Computed values

With r²SCAN ΔSCF on HSE06 geometries, we obtain for an O atom (bonded to 2 Al at 1.82 to 1.86 Å and 1 Ga at 2.06 Å; 2.8 Å from the defect's centre; 0.8 Å into the amorphous Al2O3 from the interface at the Ga face (0001) of Al0.25Ga0.75N) at an N vacancy with added F (charge 0; 0.6 Å into the Al0.25Ga0.75N from the interface at the Ga face (0001) of Al0.25Ga0.75N) in a stack of Al0.25Ga0.75N(0001)–Al2O3 interface structure (remark: atoms' shifts narrowly missed their lab check; one small model of the interface; the glass has partly ordered) a core-level O 1s binding-energy shift (relative to the same atom without the defect) of -0.38 eV. With r²SCAN ΔSCF on HSE06 geometries, we obtain for an O atom (bonded to 1 H at 1.00 Å, 1 Ga at 1.87 Å and 1 In at 2.13 Å; bonded to the added H; 2.5 Å into the amorphous InGa3Zn2O8 from the interface) at a Ga vacancy with added H (charge -2; 3.0 Å into the amorphous InGa3Zn2O8 from the interface) in a stack of a-HfO2/a-InGa3Zn2O8 stack (remark: atoms' shifts narrowly missed their lab check; one small model of the interface; includes a wider rearrangement of the stack; an unsure alignment) a core-level O 1s binding-energy shift (relative to the same atom without the defect) of 1.26 eV. Calculations on an O atom (in C12H21O2Ti; bonded to C and Ti; accepting an H bond from O; one of 2 alike) of the adsorbed product of the step O-H* + Ti(C5Me5)(OMe)3 → O-Ti(C5Me5)(OMe)2* + MeOH on hydroxylated anatase TiO2(001), with 4.7 terminal OH per nm² (coverage 0.78 per nm²) with PBEsol ΔSCF on r²SCAN+rVV10 geometries (remark: not checked against measurements; the real surface's full reconstruction is left out; the product may have lower forms) yield a core-level O 1s binding-energy shift (relative to O bonded to C and Ti in gaseous Ti(C5Me5)(OMe)3) of 0.15 eV. With r²SCAN ΔSCF, we obtain for an O atom (neighbours Zn at 1.90 Å (which has 4 O), Zn at 2.06 Å (4 O), In at 2.15 Å (3 O), In at 2.42 Å (6 O); 2.44 Å from the defect) at an O vacancy with one H 3.5 Å away (charge -1; as H on metal; the missing O was bonded to 1 In and 3 Zn; the metals nearest to the vacant site are In at 1.6 Å, Zn at 1.9 Å, Zn at 2.6 Å, Zn at 2.6 Å and Zn at 3.0 Å) in a-InZnO (In:Zn = 1:5) (remark: not checked against measurements; a learned potential made the glass; metals trap two of the electrons, and in HSE06 such forms are almost never as stable as charge +1; includes a lasting rearrangement of the glass; without the cell's charged background, about 0.2 eV higher per unit of positive charge) a core-level O 1s binding-energy shift (relative to its element's mean in the defect-free film) of -0.73 eV. With PBEsol ΔSCF on HSE06 geometries, we obtain for an O atom (bonded to 3 Hf at 2.06 to 2.56 Å and 1 Zn at 2.13 Å; 2.2 Å from the defect's centre; 1.6 Å into the amorphous HfO2 from the interface) at an O vacancy (charge +2; 3.3 Å into the amorphous HfO2 from the interface) in a stack of amorphous HfO2 on amorphous InGaZnO4 (remark: atoms' shifts narrowly missed their lab check; one small model of the interface) a core-level O 1s binding-energy shift (relative to the mean line inside the amorphous HfO2 without the defect) of 0.46 eV, an initial-state part of the O 1s shift (relative to the mean line inside the amorphous HfO2 without the defect) of 0.59 eV and a final-state (screening) part of the O 1s shift (relative to the mean line inside the amorphous HfO2 without the defect) of -0.13 eV. With r²SCAN ΔSCF, we obtain for a fluorine–lithium defect pair (FO–LiBe) in wurtzite beryllium oxide (space group P63mc, hexagonal) (charge 0, atom: O with 3 Be at 1.58 to 1.59 Å and 1 Li at 1.79 Å, 1.8 Å from the defect) (remark: such values missed their lab check) a core-level O 1s binding-energy shift (relative to the perfect crystal) of -0.86 eV, an initial-state part of the O 1s shift (relative to the perfect crystal) of -0.97 eV and a final-state (screening) part of the O 1s shift (relative to the perfect crystal) of 0.11 eV. Calculations on an O atom (bonded to 1 Al at 1.82 Å and 2 Zr at 2.08 to 2.13 Å; 2.5 Å from the defect's centre; at the interface) at an O vacancy (charge 0; 1.8 Å into the amorphous ZrO2 from the interface) in a stack of a-ZrO2/a-Al2O3 stack with HSE06 ΔSCF (remark: atoms' shifts narrowly missed their lab check; one small model of the interface) yield a core-level O 1s binding-energy shift (relative to the same atom without the defect) of 0.06 eV. With HSE06 ΔSCF, we obtain for an O atom (bonded to 3 Al at 1.81 to 1.95 Å; 2.6 Å from the defect's centre; 3.1 Å into the amorphous Al2O3 from the interface at the Ga face (0001) of GaN) at an O vacancy (charge 0; 1.1 Å into the amorphous Al2O3 from the interface at the Ga face (0001) of GaN) in a stack of GaN(0001)–Al2O3 interface structure (remark: atoms' shifts narrowly missed their lab check; one small model of the interface; the glass has partly ordered) a core-level O 1s binding-energy shift (relative to the mean line inside the amorphous Al2O3 without the defect) of -0.44 eV.